First-principles data

GGA-PBEsol gives the band of the rock of SiH3 bonded to Ge (2 modes per cell) at the reacting site after the step Si2H6(g) → SiH3* + SiH3* (at the two atoms of one dimer (bare Si and bare Ge)) on H/Si(001)-(2×1) (fully covered apart from the reacting sites) (2.4 nm² cell) (remark: not checked against measurements; the product may have lower forms) an IR intensity per cell with the field normal to the surface of 0.0 km/mol.
r2SCAN+rVV10 gives the band of the antisymmetric N-C stretch of CH3 bonded to N (mixed with the rock of CH3 bonded to N; bend of OH bonded to Si; the lower in wavenumber of 2 such; one mode per cell) at the reacting site after the step O-H* + HfCp(NMe2)3 → O-Hf(C5H5)(NMe2)2* + HNMe2 on α-cristobalite SiO2(101) with 4.9 single silanols per nm² (1.6 nm² cell) (remark: not checked against measurements; the product may have lower forms) an IR intensity per cell with the field normal to the surface of 6.2 km/mol.